Simulation summary

Mg5TeSe4 (I-4m2) / r2SCAN+rVV10 and r2SCAN / square of the largest thickness-shear coupling factor k: 3.5 % / largest thin-film piezoelectric coefficient e31,f: 0.24 C m⁻² / max. energy harvesting FoM: 0.9 GPa
Rb6HgS4 (P63mc) / r2SCAN+rVV10 and r2SCAN / square of the largest thickness-shear coupling factor k: 9.8 % / largest thin-film piezoelectric coefficient e31,f: 0.40 C m⁻² / max. energy harvesting FoM: 2.2 GPa
tetragonal CaCu2SiS4 (I-42m) / DFT (r2SCAN) / square of the largest thickness-shear coupling factor k: 25.7 % / largest thin-film piezoelectric coefficient e31,f: 1.41 C m⁻² / max. energy harvesting FoM: 19.0 GPa
monoclinic GeNb2O6 (Cc) / DFT (r2SCAN) / square of the largest thickness-shear coupling factor k: 2.6 % / largest thin-film piezoelectric coefficient e31,f: 0.82 C m⁻² / max. energy harvesting FoM: 2.2 GPa
melilite-type Ba2MnSi2O7 / r2SCAN+U and HSE06 / square of the largest thickness-shear coupling factor k: 0.1 % / largest thin-film piezoelectric coefficient e31,f: 0.13 C m⁻² / max. energy harvesting FoM: 0.24 GPa
triclinic GaPSeS3 (P1) / DFT (r2SCAN) / square of the largest thickness-shear coupling factor k: 0.8 % / largest thin-film piezoelectric coefficient e31,f: 0.16 C m⁻² / max. energy harvesting FoM: 0.32 GPa
sulvanite-type Cu3NbS4 / DFT (r2SCAN) / square of the largest thickness-shear coupling factor k: 0.9 % / largest thin-film piezoelectric coefficient e31,f: 0.13 C m⁻² / max. energy harvesting FoM: 0.3 GPa
tetragonal CaCu2SiSe4 (I-42m) / DFT (r2SCAN) / square of the largest thickness-shear coupling factor k: 18.7 % / largest thin-film piezoelectric coefficient e31,f: 0.99 C m⁻² / max. energy harvesting FoM: 9.7 GPa
tetragonal Cu2CrS4 (I-42m) / r2SCAN+rVV10 and r2SCAN / square of the largest thickness-shear coupling factor k: 0.6 % / largest thin-film piezoelectric coefficient e31,f: 0.09 C m⁻² / max. energy harvesting FoM: 0.1 GPa
Y2Ag2SeS3 (Cm) / DFT (r2SCAN) / square of the largest thickness-shear coupling factor k: 0.5 % / largest thin-film piezoelectric coefficient e31,f: 0.33 C m⁻² / max. energy harvesting FoM: 0.75 GPa
In2AlAs3 (I-4m2) / r2SCAN+rVV10 and r2SCAN / square of the largest thickness-shear coupling factor k: 0.0 % / largest thin-film piezoelectric coefficient e31,f: 0.05 C m⁻² / max. energy harvesting FoM: 0 GPa
hexagonal Ca(OH)Cl (P63mc) / DFT (r2SCAN) / square of the largest thickness-shear coupling factor k: 13.7 % / largest thin-film piezoelectric coefficient e31,f: 0.68 C m⁻² / max. energy harvesting FoM: 6.9 GPa
tetragonal CoAsO4 (I41md) / r2SCAN+U / square of the largest thickness-shear coupling factor k: 0.6 % / largest thin-film piezoelectric coefficient e31,f: 0.40 C m⁻² / max. energy harvesting FoM: 1.3 GPa
rhombohedral Mg2MnWO6 (R3) / r2SCAN+U and HSE06 / square of the largest thickness-shear coupling factor k: 11.4 % / largest thin-film piezoelectric coefficient e31,f: 1.18 C m⁻² / max. energy harvesting FoM: 9.5 GPa
monoclinic Nb12WO33 / DFT (r2SCAN) / square of the largest thickness-shear coupling factor k: 1.4 % / largest thin-film piezoelectric coefficient e31,f: 1.01 C m⁻² / max. energy harvesting FoM: 2.5 GPa
tetragonal FeIn(AsO4)2 (I-4m2) / r2SCAN+U and HSE06 / square of the largest thickness-shear coupling factor k: 3.0 % / largest thin-film piezoelectric coefficient e31,f: 0.64 C m⁻² / max. energy harvesting FoM: 2.9 GPa